| Compound | Symmetry | Functional | Remark | Energy of formation [eV/atom] |
|---|---|---|---|---|
| Ni5AsTeSe | Cmcm | rev-vdW-DF2 | - | -0.22 |
| hexagonal Zr₆RuInSi | #174 | PET-MAD-S 1.6 (machine-learned potential) | - | -0.51 |
| Pt3Ag2 | R-3m | PET-OMat-S (machine-learned potential) | - | -0.04 |
| rhombohedral ordered Mg₀.₂₅Hg₀.₇₅S₀.₇₅Se₀.₂₅ | #160 | r2SCAN+rVV10 | doubtful: it includes the strain energy of another functional's geometry | -0.59 |
| tetragonal RbAuO | #139 | optB88-vdW | - | -1.04 |
| monoclinic ScPd₆Ga₂ | #12 | PBEsol | - | -0.67 |
| Ir3Ga2Al | P4/mmm | MS1 | doubtful: it includes the strain energy of another functional's geometry | -0.60 |
| trigonal YIr₂O₆ | #162 | MS-B86bl | not the ground state; doubtful: it includes the strain energy of another functional's geometry | -1.30 |